Computed values

bare Ru(0001) versus methylated amorphous SiO2 (a model of SiOCH), with 2.8 Si-CH3 and 1.4 OH per nm², initial uptake of bis(cyclopentadienyl)ruthenium after the inhibitor butanal (100 Pa; a full layer wherever it stays), precursor at 10 Pa by transition-state theory on optB88-vdW//r2SCAN+rVV10 (no better than guessing on published processes) (remark: r2SCAN+rVV10 missed its lab check on sticking probabilities; first steps on ideal surfaces, not a film's selectivity; one patch of a glass that a learned potential made; the slab may have a lower form; this approach missed its lab check on selectivity; uptake on Ru(0001) may be too high; uptake on SiOCH may be too low) => log10 of the ratio of the uptake rate on Ru(0001) to that on SiOCH at 150 °C 3.7, log10 of the ratio of the uptake rate on Ru(0001) to that on SiOCH at 250 °C 2.0, log10 of the ratio of the uptake rate on Ru(0001) to that on SiOCH at 350 °C 1.2